DFT results

- YHfNO2 (I212121), P = 10 GPa: HSE06 calculated bandgap energy 3.72 eV
- Co8Ag (I4/mmm): PBEsol+SOC calculated bandgap energy 0.00 eV
- BeSe2 (Pnnm), P = 2 GPa: PBE0 calculated bandgap energy 1.76 eV
- ScHf2TiC4 (P2/m): BEEF-vdW calculated bandgap energy 0.00 eV
- BiInSb2Te6 (C2), ordered, space group Imm2, 67% unlike pairs: HSE06 calculated bandgap energy 0.00 eV
- KLi2Ag3O6 (C2/m): HSE06 calculated bandgap energy 2.03 eV
- HfWSi2C4 (P3m1), ordered, space group P3m1, 30% unlike pairs: MS-PBEl calculated bandgap energy 0.00 eV
- orthorhombic iron disilicide: OFR2 calculated bandgap energy 0.83 eV [measured: band gap 0.85 eV (β, direct, approximate)]
- carbon tetraiodide (CI4) (I-42m): evGW@r²SCAN calculated bandgap energy 3.81 eV
- La4PtSeS2 (Imma), ordered, space group Imma, 46% unlike pairs: HSE06 calculated bandgap energy 0.00 eV
- Bi4SeSTe4 (Pm): HSE06+D3 calculated bandgap energy 0.98 eV
- sulfur trioxide (SO3) (P-421c), P = 4 GPa: LC-ωPBE calculated bandgap energy 13.61 eV
- Hf2TiWNi2Si6 (Cm): HSE06 calculated bandgap energy 0.00 eV
- MgHgZnS3 (Imm2): HSE06 calculated bandgap energy 2.28 eV
- Mg2PbCl6 (P-31m), (0001) in-plane biaxial strain of +3%, no out-of-plane cell relaxation: TASK calculated bandgap energy 5.77 eV
- Y2Ni2Zn (Immm), sheared by +2.25% between the [100] and [010] axes: HSE06 calculated bandgap energy 0.00 eV
- B2SbAs (Cm), under uniaxial strain of +3% in the [100] direction, other dimensions fixed: HSE12s calculated bandgap energy 1.09 eV
- CdZn7O8 (P3m1): HSE06 calculated bandgap energy 1.74 eV
- TaNbSbO7F (Amm2): AM05 calculated bandgap energy 1.46 eV
- NaLuRhSb (F-43m): PBEsol+DMFT calculated bandgap energy 0.00 eV
- GaYB6N8 (Pmm2), at 1 GPa: LDA calculated bandgap energy 0.00 eV
- Nb4Ta3Mo2 (P-3m1), P = 6 GPa: HSE06 calculated bandgap energy 0.00 eV
- MnRh2In (P4/mmm), (001) in-plane biaxial strain of -2%: HSE06 calculated bandgap energy 0.00 eV
- SrCuSe2 (Cmcm), +2.4% biaxial strain in the (001) plane: MVS calculated bandgap energy 0.00 eV